According to r2SCAN, La3CuO2S3 in #62 has a bulk modulus K of 90 GPa.
According to r2SCAN, bixbyite-type praseodymium(III) oxide has a bulk modulus K of 128 GPa.